Crystal	Symmetry	Theory	Bulk elastic modulus [GPa]	experiment
Ta$_{2}$VO$_{6}$	Pbcn	r2SCAN	164	-
Y$_{2}$Ru$_{2}$O$_{7}$	Fd$\bar{3}$m	r2SCAN	208	-
LiGaAl2As2Se2	P-4m2	r2SCAN	54	-
LiVTe$_{2}$	C2/m	r2SCAN	41	-
Mo$_{12}$Fe$_{12}$C$_{5}$	F$\bar{4}$3m	r2SCAN	220	-
Li2Cr2B4O9(OH)3	P1	r2SCAN+U	130	-
nitratine (NaNO$_{3}$)	-	r2SCAN	33	bulk modulus = 25.8 GPa (298 K)
W$_{2}$Ni$_{3}$B	P6$_{3}$/mmc	r2SCAN	299	-
Fe3Ni	Fm-3m	r2SCAN	186	-
Mg2GaSbN4	Pmn21	r2SCAN	143	-
NaRuO$_{3}$	R$\bar{3}$	r2SCAN	89	-
chalcopyrite CuAlS$_{2}$	-	r2SCAN+rVV10	91	bulk modulus = 94 GPa (chalcopyrite)
La2YB3N6	P-1	r2SCAN+rVV10	136	-
Li3Mg2Hf2O6N	C2/m	r2SCAN	128	-
ordered In$_{0.25}$Al$_{0.75}$Bi	P$\bar{4}$3m	r2SCAN+rVV10	44	-
LiMn$_{2}$Al	Fm$\bar{3}$m	r2SCAN	65	-
Na$_{12}$Mg$_{2}$W$_{3}$O$_{17}$	P$\bar{1}$	r2SCAN+rVV10	86	-
NaCuMnSe$_{2}$	P3m1	r2SCAN	42	-
ordered In$_{0.5}$Al$_{0.5}$SiS$_{3}$	I4/mcm	r2SCAN	18	-
FeCo$_{4}$Al	C2/m	r2SCAN	180	-
Mn$_{5}$NiSi$_{6}$	P3	r2SCAN	191	-
MnV$_{2}$S$_{3}$	R$\bar{3}$c	r2SCAN	90	-
Zn$_{3}$Mn$_{5}$O$_{8}$	Pmc2$_{1}$	r2SCAN+U	129	-
CoNi$_{4}$AsTe$_{2}$	R$\bar{3}$m	r2SCAN	108	-
NaFeGeO4	Pnma	r2SCAN	142	-
HfZr$_{3}$W$_{3}$	P6mm	r2SCAN	162	-
ThFeSi$_{3}$	I4mm	r2SCAN	135	-
Mn2Fe2Co	R-3m	r2SCAN	134	-
Na$_{4}$CdO$_{3}$	P$\bar{1}$	r2SCAN+rVV10	60	-
Y2Fe14Co3	R-3m	r2SCAN	147	-
OsTcTe$_{4}$	P2$_{1}$/c	r2SCAN	120	-
In$_{2}$TeS$_{4}$	I4/m	r2SCAN+rVV10	27	-